Calculated properties

When the SnCl2⁺ + I + 2e⁻ channel in electron ionization of gaseous SnCl2I is calculated with PBE0-D3(BJ)//ωB97X-D3(BJ) (remark: not checked against measurements), the E_th (thermochemical, 0 K) is 10.75 eV. When dissociative electron attachment to gas-phase ReO2(OH) forming OH⁻ and ReO2 is calculated with r2SCAN-D4//ωB97X-D3(BJ) (remark: not checked against measurements), the E_th (thermochemical, 0 K) is 3.56 eV. When dissociative electron attachment to gas-phase AsO(OH) forming OH⁻ and AsO is calculated with r2SCAN-D4//ωB97X-D3(BJ) (remark: not checked against measurements), the E_th (thermochemical, 0 K) is 2.29 eV. We ran r2SCAN-D4//ωB97X-D3(BJ) on the gas-phase dipolar dissociation e⁻ + Pd(CO) → CO⁺ + Pd⁻ + e⁻ (remark: not checked against measurements) and found that its E_th (thermochemical, 0 K) is 15.47 eV. When the gas-phase dissociative electron attachment e⁻ + ZrEt → Zr⁻ + C2H5 is calculated with ωB97M-V//ωB97X-D3(BJ) (remark: not checked against measurements; a ground state's spin is unsure; an atom's spin-orbit lowering may be too small), the E_th (thermochemical, 0 K) is 2.04 eV. We ran ωB97M-V//ωB97X-D3(BJ) on the electron-attachment-induced dissociation of vapor-phase CF3CF=CH2 into CF3CFCH⁻ and neutral H (parent molecule: 2,3,3,3-tetrafluoropropene) (remark: not checked against measurements) and found that its E_th (thermochemical, 0 K) is 2.60 eV. When the gas-phase dissociative ionization e⁻ + Si(NMe2)3(OH) → Si(NMe2)2(OH) + NMe2⁺ + 2 e⁻ is calculated with B2GP-PLYP-D3(BJ)//ωB97X-D3(BJ) (remark: not checked against measurements; a ground state's spin is unsure; the ion is taken intact, though it has a lower isomer), the E_th (thermochemical, 0 K) is 13.05 eV. We ran r2SCAN-D4//ωB97X-D3(BJ) on dissociative electron ionisation of an isolated (CF3)2CO molecule giving neutral CF3C(O)CF2, F⁺ and 2 outgoing electrons (parent molecule: hexafluoroacetone) and found that its E_th (thermochemical, 0 K) is 22.02 eV. When the gas-phase dissociative electron attachment e⁻ + Hhfac → CF3CCHC(O)CF3⁻ + OH (parent molecule: hexafluoroacetylacetone (enol)) is calculated with B2GP-PLYP-D3(BJ)//ωB97X-D3(BJ) (remark: not checked against measurements), the E_th (thermochemical, 0 K) is 2.13 eV. When dissociative electron attachment to gas-phase La(OH)3 producing La(OH)2⁻ and OH is calculated with B2GP-PLYP-D3(BJ)//ωB97X-D3(BJ) (remark: not checked against measurements), the E_th (thermochemical, 0 K) is 4.57 eV. We ran CCSD(T)//ωB97X-D3(BJ) on the gas-phase reaction e + CdO → Cd⁺ + O + 2e (remark: not checked against measurements; the neutral has a lower form) and found that its E_th (thermochemical, 0 K) is 9.58 eV. We ran ωB97M-V//ωB97X-D3(BJ) on electron-impact ion-pair formation from gas-phase MoCl5(NCO) yielding MoCl5⁺ and NCO⁻ (remark: not checked against measurements) and found that its E_th (thermochemical, 0 K) is 7.24 eV. When Cl⁻ production by DEA to gas-phase NbCl5(AsH3) with NbCl4(AsH3) as the neutral fragment is calculated with r2SCAN-D4//ωB97X-D3(BJ) (remark: not checked against measurements), the E_th (thermochemical, 0 K) is -0.44 eV. We ran PBE0-D3(BJ)//ωB97X-D3(BJ) on Cl⁻ production by DEA to gas-phase NFCl2 with NFCl as the neutral fragment (remark: not checked against measurements) and found that its E_th (thermochemical, 0 K) is -2.10 eV. When the gas-phase dissociative ionization e⁻ + AlPhCl → AlCl⁺ + Ph + 2 e⁻ is calculated with r2SCAN-D4//ωB97X-D3(BJ) (remark: not checked against measurements), the E_th (thermochemical, 0 K) is 10.97 eV. We ran r2SCAN-D4//ωB97X-D3(BJ) on the gas-phase dissociative electron attachment e⁻ + GaMe(SMe) → Ga(SMe) + CH3⁻ (remark: not checked against measurements) and found that its E_th (thermochemical, 0 K) is 1.34 eV.